DFT results

tungsten molybdenum sulfide (WMoS<sub>4</sub>) [P-3m1] was studied in r2SCAN+rVV10, where its calculated least direct gap slope with log volume equals -0.99 eV and its hydrostatic bulk modulus equals 40.8 GPa.
Within r2SCAN, GePN3 [P21] is found to have a calculated least direct gap slope with log volume of -6.12 eV and a hydrostatic bulk modulus of 118 GPa.
Within r2SCAN+U, NiSi(BO3)2 [R-3] is found to have a calculated least direct gap slope with log volume of -5.10 eV, a log moment slope with log volume of -0.03 and a hydrostatic bulk modulus of 197 GPa.
Within r2SCAN, Nd<sub>2</sub>O<sub>2</sub>(CN<sub>2</sub>) [P-3m1] (remark: 4f levels left out) is found to have a calculated least direct gap slope with log volume of -1.58 eV and a hydrostatic bulk modulus of 117 GPa.
Within r2SCAN+U, strontium vanadium oxide (SrV<sub>10</sub>O<sub>15</sub>) [Cmce] is found to have a calculated least direct gap slope with log volume of 0.77 eV, a log moment slope with log volume of 0.34 and a hydrostatic bulk modulus of 172 GPa.
MnGa2SeS3 [P1] was studied in r2SCAN, where its calculated least direct gap slope with log volume equals -1.90 eV, its log moment slope with log volume equals 0.05 and its hydrostatic bulk modulus equals 42.8 GPa.
Within r2SCAN, M'-type TbTaO₄ (remark: 4f levels left out) is found to have a calculated least direct gap slope with log volume of -1.82 eV and a hydrostatic bulk modulus of 161 GPa.
Within r2SCAN, silver fluoride (AgF<sub>3</sub>) [Pnma] is found to have a calculated least direct gap slope with log volume of -1.62 eV, a log moment slope with log volume of -2.85 and a hydrostatic bulk modulus of 12.8 GPa.